DFT results

Compound; System; Theory; Remark; Result
SiO2; recoiling O atom, α-quartz structure, bonded to 2 Si, 180-atom cell at 0 K, kicked along [-0.78 1 -0.22 -0.16], 89° from pointing at a bonded neighbour, on a line that passes 0.8 Å from the O atom 3.5 Å ahead, one trajectory after a recoil of 13.1 eV; r2SCAN molecular dynamics; -; "PE at 28.66 fs, referenced to the perfect lattice 10.86 eV; PE at 42.33 fs, referenced to the perfect lattice 10.73 eV; PE at 64.83 fs, referenced to the perfect lattice 11.15 eV; PE at 94.82 fs, referenced to the perfect lattice 10.32 eV; PE at 139.79 fs, referenced to the perfect lattice 10.08 eV; PE at 211.04 fs, referenced to the perfect lattice 9.47 eV"
Si-doped InAs (F-43m, 6.25% of As sites substituted, 1.1×10²¹ cm⁻³); regular array of uncharged dopant atoms, r2SCAN+rVV10-optimized cell of the undoped host, spin-orbit effects omitted; TASK on r2SCAN geometries; not checked against measurements; "Fermi level position below the valence band maximum 0.265 eV; Fermi level position below the conduction band minimum 0.954 eV"
amorphous indium gallium zinc oxide with an atomic ratio of In:Ga:Zn = 1:2:1; "In atom (bonded to 5 O; 2.81 Å from the defect) at an O vacancy holding one H (charge +1; as H on metal; the missing O was bonded to 2 In and 1 Ga; nearest metals In at 2.0 Å, In at 2.1 Å, Ga at 3.0 Å, In at 3.3 Å and Zn at 3.3 Å)"; r²SCAN; "not checked against measurements; a learned potential made the glass; without the cell's charged background, about 0.2 eV higher per unit of positive charge; with the core hole its sign may differ"; "initial-state ΔBE(In 1s) vs. the In mean in the defect-free film 0.50 eV; In 1s BE shift (initial state only, same atom, defective minus pristine) 0.15 eV"
freestanding (100)-oriented Hf0.5Zr0.5O2 thin film 6 cation layers thick, cut from the ferroelectric orthorhombic Pca2_1 phase; 2 H2O adsorbed for every 26 Å² of each face, alternately stacked Hf and Zr planes, polar direction parallel to c; HSE06 on r2SCAN+rVV10 geometries; "not checked against measurements; sensitive to the arrangement of H; the k-mesh can miss a band edge"; "ionization energy (IE) of the surface toward which the polarization points 6.89 eV; E_vac − E_VBM at the negative polar surface 6.83 eV; electron affinity (positive polarization face) 1.19 eV; electron affinity χ of the negatively poled surface 1.13 eV; calculated band gap (counting any surface states) 5.70 eV"
amorphous Si3N4, surface groups: 4.3 NH2/nm² + 4.3 NH/nm²; "bis(ethylcyclopentadienyl)ruthenium adsorbed on a full inhibitor layer of butylamine (bound by BuNH2 → C4H11N*; 1.7 per nm²), less one molecule per cell,, A = 1.16 nm², P = 10 Pa"; transition-state theory on optB88-vdW//r2SCAN+rVV10; "not checked against measurements; one patch of a glass that a learned potential made; the slab has a lower form; with estimated vibrations"; lg θ_eq for molecular adsorption at 250 °C, with no reactions considered -2.6
single Sc adatom on freestanding graphene with a four-atom hole (one C and its three neighbours) passivated by one H per rim atom (6 rim atoms); at the relaxed adatom position; r2SCAN+rVV10; -; "q_Bader(Sc) 1.37 e; Sc magnetic moment (Hirshfeld) 0.83 μ_B; M_tot 1 μ_B; minimum Sc–C distance 2.28 Å"
rocksalt-structured MgO/BeO superlattice with (111) interfaces; 4/2 cation-layer period, stress-free, P1 symmetry; r2SCAN+rVV10; "not checked against measurements; the rock-salt cell is partly reconstructed; functionals give different space groups"; "fraction of O character at the top of the valence band 0.98; oxygen character of the conduction-band-edge states 0.53; magnesium character of the conduction-band-edge states 0.38; beryllium character of the conduction-band-edge states 0.08"
F on O's site in amorphous In-Ga-Zn oxide (In:Ga:Zn = 1:1:4); at an O site originally bonded to Ga at 1.85 Å, Ga at 1.85 Å, Zn at 1.92 Å, Fermi level at the conduction band minimum, against ½F2 and ½O2; HISS; "a learned potential made the glass; not checked against measurements; one site in one model; the ion has left its site, so it's more like an interstitial near a neutral vacancy; includes a lasting rearrangement of the glass"; E^f (q = -1) 0.52 eV
amorphous indium gallium zinc oxide with an atomic ratio of In:Ga:Zn = 1:3:2; "O atom (bonded to 1 In, 1 Ga and 1 Zn; 3.67 Å from the defect) at an O vacancy (charge 0; the missing O was bonded to 1 In, 1 Ga and 1 Zn; nearest metals Ga at 1.4 Å, Zn at 1.6 Å, In at 2.4 Å, Ga at 3.1 Å and In at 3.4 Å)"; LAK on r2SCAN geometries; "such values missed their lab check; a learned potential made the glass"; C_Q (e²qQ/h) of ¹⁷O 4.68 MHz
aqueous oxidation of the Si-C bond of Si(OH)3-CH2SiH3 (a cluster model of SiC or SiCO) by HO2⁻; 3 extra explicit H2O, [etchant] = 1 M, multistep oxidation pathway; ωB97M-V/SMD//B3LYP-D4; "this method missed its lab check; probably too high, as this functional overestimates saddles with a long O-O bond"; "gas-phase ΔE_el part of the activation Gibbs energy at 25 °C 108.2 kJ/mol; implicit solvation contribution to the free energy barrier at 25 °C 13.3 kJ/mol; ΔZPE term of the free-energy barrier ΔG‡ at 25 °C -2.5 kJ/mol; thermal correction to ΔH‡ at 25 °C (ZPE not included) -3.0 kJ/mol; entropy correction (-TΔS) to the Gibbs activation energy at 25 °C 9.3 kJ/mol"
amorphous HfO2 surface bearing 6.7 OH groups per nm²; "reaction CH3O3S* + H2O → MeSO3H + OH* at a full inhibitor layer of methanesulfonic acid (bound by MeSO3H + OH* → CH3SO3* + H2O; 4.2 per nm²), 1.19 nm² surface unit cell"; r2SCAN+rVV10; "this method missed its lab check on layers' densities and losses; one patch of a glass that a learned potential made"; overall reaction energy, separated reactants to separated products 0.98 eV
cubic ZnSe; As incorporated on the Se sublattice (As_Se); HSE; not checked against measurements; PL band width W(300 K) for electron capture by the 0 state 0.34 eV